| compound | system | functional | remark | result |
|---|---|---|---|---|
| amorphous gallium zinc oxide with an atomic Ga:Zn ratio of 1:2 | O vacancy (charge +1; the missing O was bonded to 1 Ga and 2 Zn; nearest metals Ga at 1.6 Å, Zn at 1.9 Å, Zn at 2.1 Å, Ga at 2.9 Å and Zn at 3.4 Å) | HSE06 on r2SCAN geometries | not checked against measurements; a learned potential made the glass; this form is never the stable one in HSE06 | RMS field spread σ_B of the whole In, Ga and H EPR hyperfine pattern about its center of gravity 101.6 mT; standard deviation of the complete electron paramagnetic resonance line shape from hyperfine coupling to all indium, gallium and hydrogen nuclei but the single largest contributor 2.8 mT; spin-density participation ratio normalised to a cell of about 160 atoms 0.034 |
| amorphous gallium zinc oxide with an atomic Ga:Zn ratio of 2:1 | O vacancy (charge +1; the missing O was bonded to 2 Ga and 1 Zn; nearest metals Ga at 1.6 Å, Zn at 1.8 Å, Ga at 3.1 Å, Zn at 3.3 Å and Ga at 3.5 Å) | HSE06 on r2SCAN geometries | not checked against measurements; a learned potential made the glass; this form is never the stable one in HSE06 | RMS field spread σ_B of the whole In, Ga and H EPR hyperfine pattern about its center of gravity 93.5 mT; standard deviation of the complete electron paramagnetic resonance line shape from hyperfine coupling to all indium, gallium and hydrogen nuclei but the single largest contributor 3.9 mT; spin-density participation ratio normalised to a cell of about 170 atoms 0.030 |